Simulation summary

Ga3Ca4Ge(001) surface (Pmm2) by DFT-r2SCAN (remark: on the second side of (001), next to Ca and Ga) => barrier to splitting adsorbed N2 in r2SCAN 1.02 eV, barrier to splitting gaseous N2 in r2SCAN 0.81 eV, energy of N2's fragments side by side in r2SCAN -0.45 eV, transition-state energy for splitting N2 in r2SCAN 0.806 eV